1. a-InZnO (In:Zn = 1:5), O atom (bonded to 1 In and 2 Zn; to 1 In and 3 Zn without the defect; 2.26 Å from the defect) at an O vacancy holding one H (charge +1; as H on metal; the missing O was bonded to 1 In and 3 Zn; nearest metals Zn at 2.1 Å, Zn at 2.2 Å, Zn at 2.4 Å, In at 2.4 Å and Zn at 3.1 Å): LAK on r2SCAN geometries (remark: such values missed their lab check; a learned potential made the glass) C_Q (e²qQ/h) of ¹⁷O -3.53 MHz
2. aqueous cleavage of the Ge-Ge bond of GeH(OH)2-GeH3 (a cluster model of germanium) by HF with H3O⁺, with 3 extra water molecules treated explicitly, 1 mol L⁻¹ preassembled etchant, via an associative pathway: ωB97M-V/C-PCM//B3LYP-D4 (remark: this method missed its lab check) Gibbs free energy of the reactant complex relative to the separated reactants at 25 °C 7.9 kJ mol⁻¹, relative free energy ΔG of the adduct IM1 at 25 °C (separated reactants taken as zero) 76.9 kJ mol⁻¹, ΔG_TS2 (Ge-Ge breaking, T = 25 °C, relative to the free reactants) 177.4 kJ mol⁻¹, G_rel of intermediate 2 after bond scission and attachment of a new group to the center (25 °C, reference: separated reactants) 176.1 kJ mol⁻¹, ΔG(TS3, 2 H transfers) vs. separated reactants at 25 °C 169.0 kJ mol⁻¹, relative Gibbs energy of the post-reaction complex (25 °C, separated reactants as zero) 9.9 kJ mol⁻¹
3. SiMe3Cl adsorbed on Si(111), with one F on each top Si atom, coverage 0.87 × 10¹⁴ cm⁻², molecular state: HSE06-D3//r2SCAN+rVV10 (remark: not checked against measurements; an idealized termination) E_slab+ads − E_slab − E_ads,free -0.31 eV
4. GaF3(01-12) at its fivefold site, ligand transfer F* + SiCl3(CH3) → Cl* + SiFCl2(CH3), which hands Cl to a top Ga atom (originally bonded to 5 F), 2.01 nm^2 surface supercell: rev-vdW-DF2//r2SCAN+rVV10 (remark: r2SCAN+rVV10 missed its lab check on barriers; a more strongly bound state lies off this path; the ligand ends on another atom) overall barrier including desorption (largest rise from any state to a later one) 0.44 eV
5. bare (110)-oriented Mo, band of the rock of CH3 bonded to three Mo (the higher in wavenumber of 2 such; one mode per cell) at the reacting site before the step Me* → CH2* + H* (earlier: Me is adsorbed alone), supercell cross-section 1.1 nm²: PBEsol (remark: such values missed their lab check in r2SCAN+rVV10) band position (harmonic approximation) 584 1/cm
6. a-GaZnO (Ga:Zn = 1:5), O atom (bonded to 1 Ga and 3 Zn at 1.91 to 2.04 Å), quenched structure 4, no defects: HSE06 on r2SCAN geometries (remark: such values missed their lab check; a learned potential made the glass) C_Q (e²qQ/h) of ¹⁷O 1.52 MHz
7. Ni(CO)4* dissociation to Ni(CO)3* and CO* on Al–Ni-terminated NiAl(110) with an adlayer of 12.8 Al atoms nm⁻², cell cross-section 0.94 nm^2: harmonic transition-state theory on r2SCAN+rVV10//rev-vdW-DF2 (remark: the same calculation in rev-vdW-DF2 missed its lab check on clean surfaces' barriers; the surface itself rearranges; the saddle has no imaginary mode on a rigid slab) log10 of the reverse rate constant in s⁻¹ at 300 °C, per site at unit coverages 4.3
8. non-crystalline In–Ga–Zn oxide with [In]:[Ga]:[Zn] = 3:1:2, O atom (bonded to 3 In and 1 Zn; to 4 In without the defect; 3.98 Å from the defect) at interstitial H (charge +1; as a hydroxyl; nearest metals Zn at 2.3 Å, Zn at 2.5 Å, Zn at 2.8 Å, Ga at 3.1 Å and Zn at 3.1 Å): HSE06 on r2SCAN geometries (remark: such values missed their lab check; a learned potential made the glass) C_Q (e²qQ/h) of ¹⁷O 2.03 MHz